{"compound": "NaCl-type indium arsenide", "method": "r2SCAN+SOC", "C44 [GPa]": 22.87}
{"compound": "Li8GeO6", "space_group": "P63cm", "method": "rigid-ion Morse (force field)", "C44 [GPa]": 43.51, "Voigt-Reuss-Hill Poisson ratio ν_VRH": 0.330, "vL (polycrystal) [km/s]": 7.856, "transverse elastic wave velocity in the polycrystal [km/s]": 3.962, "Debye temperature from elastic constants [K]": 622.6}
{"compound": "InBPSb", "space_group": "R3m", "system": "on the lattice of InBPAs", "method": "PET-OMat-S+D3(BJ) (machine-learned potential)", "C44 [GPa]": 24.35, "Voigt-Reuss-Hill Poisson ratio ν_VRH": 0.346, "vL (polycrystal) [km/s]": 5.357, "transverse elastic wave velocity in the polycrystal [km/s]": 2.602, "Debye temperature from elastic constants [K]": 324.8}
{"compound": "Ta2RuNiSi2", "space_group": "R-3m, no. 166", "method": "PET-OMat-S (machine-learned potential)", "C44 [GPa]": 61.93, "Voigt-Reuss-Hill Poisson ratio ν_VRH": 0.357, "vL (polycrystal) [km/s]": 4.862, "transverse elastic wave velocity in the polycrystal [km/s]": 2.292, "Debye temperature from elastic constants [K]": 300.8}